{"formula": "cubic CaPd₃Rh₄O₁₂", "sg": "Im3̄, No. 204", "xc": "r²SCAN", "magnetization [T]": 0.12, "spin polarization P at the Fermi energy [%]": -62}
{"formula": "tetragonal SrRuB", "sg": "P4/nmm, No. 129", "xc": "r2SCAN+rVV10", "interstitial electron count per f.u.": 0.20}
{"formula": "monoclinic Fr₅KH₆", "sg": "C2/m, No. 12", "xc": "r2SCAN+SOC", "electronic band gap at the r2SCAN+SOC level [eV]": 2.33}
{"formula": "tetragonal Ca₃Mn₂O₇", "sg": "I4/mmm, No. 139", "xc": "r2SCAN+U shifted to the HSE06 gap", "real part of the refractive index at 589 nm with the electric field perpendicular to c": 2.47, "refractive index n in the crystallographic c direction at λ = 589 nm": 2.46}